- Dion–Jacobson phase CsSr2Nb3O10: r2SCAN bulk modulus 97 GPa
- Ba2MgAg4Ga3 intermetallic (P-4m2, tetragonal): r2SCAN bulk modulus 50 GPa
- C20H40N4P2 (P-1, triclinic): r²SCAN+rVV10 bulk modulus 11 GPa
- palladium gold bismuth antimonide (Pd3AuBi6Sb2) (R-3, rhombohedral): r²SCAN+rVV10 bulk modulus 85 GPa
- PbVO3Cl (Pnma, orthorhombic): r²SCAN+rVV10 bulk modulus 50 GPa
- AuGeF6 (P-1, triclinic): r²SCAN+rVV10 bulk modulus 35 GPa
- Sc2RhCu intermetallic (Pmma, orthorhombic): r2SCAN bulk modulus 118 GPa
- barium zirconium nitride (BaZrN2) (P4/nmm, tetragonal): r2SCAN bulk modulus 108 GPa
- RhPt2 intermetallic (P-3m1, trigonal): r2SCAN bulk modulus 246 GPa
- Sr3Fe2O5Cl2 (I4/mmm, tetragonal): r²SCAN+U bulk modulus 75 GPa
- Gd (R-3m, rhombohedral): r2SCAN bulk modulus 38 GPa; vs experiment: Gd (hcp, P63/mmc): bulk modulus 39.1 GPa
- Sc8CTe4S3 (R-3m): r2SCAN bulk modulus 87 GPa
- Na3SrB5O10 (P-1, triclinic): r2SCAN bulk modulus 56 GPa
- Zr2Au intermetallic (I4/mmm, tetragonal): r2SCAN bulk modulus 128 GPa
- AsP (R-3m): r²SCAN+rVV10 bulk modulus 40 GPa
- niobium platinum oxide (Nb5Pt3O) (P63/mcm, hexagonal): r2SCAN bulk modulus 247 GPa
- ZrPdCuAl intermetallic (F-43m, cubic): r2SCAN bulk modulus 152 GPa
- titanium tantalum silicide (TiTa2Si) (Cmcm, orthorhombic): r2SCAN bulk modulus 180 GPa
- Mg6Ga5N (R-3c): r2SCAN bulk modulus 60 GPa
- AgCuHgSnTe4 (I-4, tetragonal): r²SCAN+rVV10 bulk modulus 48 GPa
- La3Mg2Pt2AuIn (Amm2, orthorhombic): r2SCAN bulk modulus 77 GPa
- Sc2Mg2AgAu2Zn (P-4m2): r2SCAN bulk modulus 92 GPa
- CaCuSF (P4/nmm, tetragonal): r2SCAN bulk modulus 83 GPa
- La3Mg2Zn intermetallic (P4/mmm, tetragonal): r2SCAN bulk modulus 38 GPa
- W4PCl11 (P1, triclinic): r²SCAN+U+rVV10 bulk modulus 17 GPa
- Ta4Nb3W2 (C2/m): r2SCAN bulk modulus 213 GPa
- CaSnAs (P4/nmm): r²SCAN+rVV10 bulk modulus 49 GPa
- Ti2NiZn2 intermetallic (P4/nmm, tetragonal): r2SCAN bulk modulus 128 GPa
- zinc cobalt tantalum oxide (Zn2CoTa2O8) (C2/c, monoclinic): r²SCAN+U bulk modulus 153 GPa
- InGeTaS5 (P-1, triclinic): r2SCAN bulk modulus 18 GPa
- MnAl5 (P-62m): r2SCAN bulk modulus 78 GPa
- Ti4NiRh3 (P4/mmm): r2SCAN bulk modulus 198 GPa